First-principles data

amorphous InGaZnO4, In atom (bonded to 7 O; to 6 O without the defect; 2.57 Å from the defect) at interstitial H (charge -1; as a hydroxyl; nearest metals In at 2.6 Å, Zn at 2.6 Å, Ga at 2.7 Å, In at 2.7 Å and In at 2.7 Å) by DFT-r2SCAN (remark: such values missed their lab check, which had only other elements; a learned potential made the glass; metals trap two of the electrons, and in HSE06 such forms are almost never as stable as charge +1) => ¹¹⁵In NMR quadrupolar coupling parameter C_Q -287 MHz, electric-field-gradient (EFG) asymmetry η 0.88